Simulation summary

pristine (111) facet of Rh, ordered monolayer of the alcohol C10H5F17O (R-OH → RO* + ½ H2, R = 1H,1H,2H,2H-perfluorodecyl), 2.68 molecules per nm², 1 per cell / optB88-vdW on rev-vdW-DF2 geometries (remark: not checked against measurements) / monolayer formation energy per molecule from the uncoated substrate and the vapor (negative values favorable): -1.47 eV
the reaction RuCl4* → RuCl3* + Cl* on Ru/Si-terminated CsCl-type RuSi(110) precovered with 12.3 H per nm², 0.97 nm² cell / harmonic transition-state theory on optB88-vdW//rev-vdW-DF2 (remark: the same calculation in rev-vdW-DF2 missed its lab check on clean surfaces' barriers; the surface itself rearranges; the layer rearranges into a higher form than its reference, and a lower one may exist; the saddle has no imaginary mode on a rigid slab; may be too fast, as any rise to the separated fragments isn't counted) / log10(kf/s⁻¹) at 200 °C: 7.4 / log10(kf/s⁻¹) at 300 °C: 8.3 / log10(kf/s⁻¹) at 400 °C: 9.0
glassy In₂O₃, reaction In-O + HBr → In-Br + H-O of one molecule with one In-O bond, at one 2.19 Å bond picked as typical, with the attacked In bonded to 6 O, and the leaving O to 4 In at angles of 97°, 98° and 99° to the bond, in the product / r2SCAN+rVV10 (remark: a learned potential made the glass; other bonds change too; the molecule falls apart with no barrier) / distance between the attacked In and the leaving O: 3.83 Å / distance from the molecule-derived Br to the attacked In site: 2.88 Å / r(Br_mol···H_transferred): 4.47 Å / leaving O–transferred H separation: 1.00 Å
single Co adatom on one pseudomorphic layer of Pd grown on Cu(111) / transition-state theory on r2SCAN+rVV10 (remark: not checked against measurements; a lower site may have been missed; the adatom is metastable, as it's lower once it enters or rearranges the surface; the adatom is partly embedded, or the surface buckles under it; the added element's arrangement is assumed; the prefactor is assumed, and may be tenfold off) / single-path rate of place exchange between adatom and surface atom at 25 °C: 4.2 s⁻¹ / single-path rate of place exchange between adatom and surface atom at 100 °C: 950 s⁻¹ / single-path rate of place exchange between adatom and surface atom at 250 °C: 460000 s⁻¹ / single-path rate of place exchange between adatom and surface atom at 400 °C: 1.4e+07 s⁻¹
m-hafnium(IV) oxide, hafnium–oxygen divacancy (Va_Hf–Va_O), on the O site with 3 Hf neighbours at a mean 2.08 Å, net spin 1 μB at charge -1 and 0 μB at charge -2 / HISS (remark: one charge is never the lowest (negative U); such values missed their lab check) / vertical emission energy for radiative electron capture at charge state -1: 2.68 eV / vertical excitation energy from the defect level to the CBM, initial charge state -2: 6.11 eV
CH3C(CH2)CH3 adsorbed on Al-terminated Ni2Al3(10-11) / rev-vdW-DF2 (remark: this method missed its lab check) / binding energy to the surface (negative if bound): -1.48 eV / formation energy relative to CH₄(g) and H₂(g): 1.81 eV
dangling bond on an In atom bonded to two P and one O, close to the interface of In-terminated InP(001) with Al₂O₃, 0.4 Å into the InP from interface 2, the lower cation-terminated (001) face of InP against Al2O3, total charge 0, reaction: In-H + H′2 → In-H′ + HH′ / r2SCAN+rVV10 (remark: one path at one site in one model; not checked against measurements) / energy barrier from the initial state to the transition state: 0.64 eV
gaseous Co(CO)(NO)(NCMe)⁻, doublet, rearranged, anion of: (acetonitrile)(carbonyl)(nitrosyl)cobalt / ωB97X-D3(BJ) / net atomic charge of cobalt in the Hirshfeld scheme: 0.02 e / Hirshfeld spin on Co: -1.01
individual rhenium adatom on the surface of monolayer 1T-HfS₂, unreacted with the surface / HSE06+D3(BJ)//r2SCAN+rVV10 (remark: the same calculation in r2SCAN+rVV10 missed its lab check) / binding energy relative to the free atom (positive = bound): 3.55 eV
the first intermediate in the aqueous cleavage of the Si-O bond of SiF3-OZr(OH)3 (a cluster model of a silicate of Zr) by HF2⁻, 3 further explicit waters, etchant at 1 mol/L, associative path; at this point: adduct / ωB97M-V/SMD//B3LYP-D4 / Wiberg bond index of the Si–O bond to the leaving group: 0.76 / IAO charge on the central Si atom: 2.03 e / IAO-derived partial atomic charge on the O being displaced: -0.94 e
clean Si(100) (p(2×2), buckled dimers), one impact of a neutral 12 eV H atom, incident along the normal, on a line that passes 1.79 Å from Si at the top and 0.84 Å from Si 1.4 Å below the top, slab at 0 K / r2SCAN molecular dynamics (remark: one trajectory, not a mean) / projectile–H distance of closest approach: 0.77 Å / projectile–Si distance of closest approach: 1.07 Å / maximum recoil energy of any Si target atom: 0.33 eV
ordered Ga₀.₂₅Al₀.₇₅P (space group P4̄3m, No. 215), Pt atom occupying an Al lattice site (Pt_Al), an ordered alloy / DD-RSH-CAM / lowest stable charge state: -2 e